{"compound": "rhombohedral Ti3Cu3S8", "space_group": "R-3m", "method": "PBEsol", "D(E) averaged from about 0.4 eV below to about 0.4 eV above EF [states/eV per atom]": 0.411}
{"compound": "GdRuO4", "space_group": "P21/c", "system": "(001) surface, 3.6 Å film", "method": "PBEsol+SOC", "remark": "not the ground state", "maximum spin magnetic moment on a single atom [μ_B]": 6.730, "maximum absolute m_orb over all atomic sites [μ_B]": 0.021}
{"compound": "hexagonal CaPt3Ga2", "space_group": "P6/mmm", "method": "SevenNet-0 (machine-learned potential)", "isotropic shear modulus μ (Hill approximation) [GPa]": 34.39, "Young's modulus (Voigt–Reuss–Hill average) [GPa]": 95.61, "single-crystal elastic constant C11 [GPa]": 178.3, "single-crystal elastic constant C12 [GPa]": 115.7, "single-crystal elastic constant C13 [GPa]": 124.7, "single-crystal elastic constant C33 [GPa]": 230.8}
{"compound": "monoclinic BiInTe3", "space_group": "P2_1/m", "system": "two-dimensional crystal, 1 layer", "method": "HSE06+D3", "VBM depth below vacuum [eV]": 5.54}
{"compound": "YLuBi2O8", "space_group": "C2", "method": "PBEsol", "isotropic shear modulus μ (Hill approximation) [GPa]": 58.21, "Young's modulus (Voigt–Reuss–Hill average) [GPa]": 153.3, "Poisson's ratio from the Hill-averaged bulk and shear moduli": 0.317, "longitudinal sound speed in the polycrystalline material [km s⁻¹]": 4.988, "vt (polycrystal) [km s⁻¹]": 2.582, "ΘD (elastic) [K]": 367.5}
{"compound": "monoclinic RbAg2PS2Se2", "space_group": "C2", "system": "substitutional mercury on the silver site, 1 in 8", "method": "HSE06", "theoretical largest energy gap near the Fermi level [eV]": 1.060, "theoretical HOMO-LUMO gap [eV]": 0.000}
{"compound": "cubic Sc6In2O", "space_group": "Fm-3m", "system": "(111) surface, 5.1 Å film", "method": "r2SCAN", "γ_surf [J m⁻²]": 1.30}
{"compound": "LaCrS3", "space_group": "Pnma", "system": "(001) surface, 19.4 Å film", "method": "r2SCAN", "γ_surf [J m⁻²]": 0.84}
{"compound": "triclinic Sc2BiSbTe6", "space_group": "P1", "system": "substitutional yttrium on the scandium site (site 2 of 2), 1 in 6", "method": "r2SCAN+D3(BJ)", "substitutional energy [eV]": -0.54}
{"compound": "tetragonal TiPd14Sn", "space_group": "P4/mmm", "system": "neutral palladium vacancy (site 2 of 5), 32-atom cell, from the pure elements", "method": "PET-OMat-S (machine-learned potential)", "E_f [eV]": 1.07}
{"compound": "monoclinic Zr2RhAu6", "space_group": "C2/m", "system": "(010) surface, 7.7 Å film", "method": "HSE06", "remark": "doubtful: it includes the strain energy of another functional's geometry", "γ_surf [J m⁻²]": 1.56}
{"compound": "tetragonal Ba2ThS6", "space_group": "P4_2/nmc", "method": "PBEsol", "ΔHf [eV/atom]": -1.73}
{"compound": "monoclinic BaHBr2", "space_group": "P2/m", "method": "PET-MAD-S 1.6 (machine-learned potential)", "atomic volume [Å3/atom]": 29.0}
{"compound": "monoclinic NbMo3S7Se", "space_group": "Pm", "method": "HSEsol", "remark": "doubtful", "D(E) averaged from about 0.4 eV below to about 0.4 eV above EF [states/eV per atom]": 0.187}
{"compound": "tetragonal Au4Al", "space_group": "I4/m", "system": "(101) surface, 11.6 Å film", "method": "HSE06", "remark": "doubtful: it includes the strain energy of another functional's geometry", "γ_surf [J m⁻²]": 1.11}
{"compound": "monoclinic Y5HfN6", "space_group": "C2/m", "system": "(010) surface, 10.1 Å film", "method": "HSE06", "work function φ [eV]": 2.73}
{"compound": "orthorhombic Br4ICl3", "space_group": "Imm2", "method": "HSE06+D3(BJ)", "theoretical Eg [eV]": 2.36}
{"compound": "tetragonal YAu4Sn", "space_group": "P4/mmm", "method": "PET-OMat-S (machine-learned potential)", "single-crystal elastic constant C44 [GPa]": 20.01, "Poisson's ratio from the Hill-averaged bulk and shear moduli": 0.361, "longitudinal sound speed in the polycrystalline material [km s⁻¹]": 3.074, "vt (polycrystal) [km s⁻¹]": 1.432, "ΘD (elastic) [K]": 173.9}
{"compound": "tetragonal V3RhAu", "space_group": "I4mm", "method": "vdW-DF3-opt2", "D(E) averaged from about 0.4 eV below to about 0.4 eV above EF [states/eV per atom]": 0.905}
{"compound": "tetragonal HfTaMnAu9", "space_group": "I4/mmm", "method": "PET-OMat-S (machine-learned potential)", "atomic volume [Å3/atom]": 18.1}
{"compound": "orthorhombic LaYSi2", "space_group": "Amm2", "method": "PBEsol", "ΔHf [eV/atom]": -0.81}
{"compound": "tetragonal EuZn2Ga2", "space_group": "P4/nmm", "method": "PBEsol", "volumetric mass density [g cm⁻³]": 7.551, "average distance from each atom to its closest neighbor [Å]": 2.627, "average nearest-neighbor distance around Zn (CN = 4) [Å]": 2.526}
{"compound": "cubic Ca6Mg2N", "space_group": "Fm-3m", "system": "neutral native calcium interstitial, 36-atom cell, from the pure elements", "method": "HSE06", "remark": "doubtful: it includes the strain energy of another functional's geometry", "E_f [eV]": 2.84}
{"compound": "MoRu2Al", "space_group": "P4/mmm", "system": "(110) surface, 8.4 Å film", "method": "LDA", "remark": "doubtful: it includes the strain energy of another functional's geometry", "γ_surf [J m⁻²]": 2.86}